Crystal; Symmetry; System; Method; Result
trigonal Fe2Co; P-3m1, No. 164; +3% biaxial strain in the (0001) plane; EAM (force field); "energy relative to the unstrained cell 23.63 meV/atom; mean in-plane stress, positive in tension 10.41 GPa"
cubic YScInGa; F-43m, No. 216; -; SOGGA; "density of states within about 0.2 eV of the Fermi level 0.509 states/eV per atom; mean Fermi velocity 3.802 10⁵ m/s"
orthorhombic Ta2NbAsP2; Amm2, No. 38; -1% uniaxial strain along [001]; LDA; theoretical band gap 0.00 eV
orthorhombic Ca2ScSe3; Immm, No. 71; -; LDA; volume 22.3 Å³/atom